Computed values

Crystal; Symmetry; Case; Method; Result
Pb₃Se₂Te (101̄0) surface; P3̄m1, No. 164; 11.4 Å slab; DFT (PBEsol); electron affinity 4.1 eV
HfNbCSn (112̄0) surface; P3̄m1, No. 164; 8.2 Å slab; DFT (r2SCAN); density of states within about 0.2 eV of the Fermi level 0.516 states/eV per atom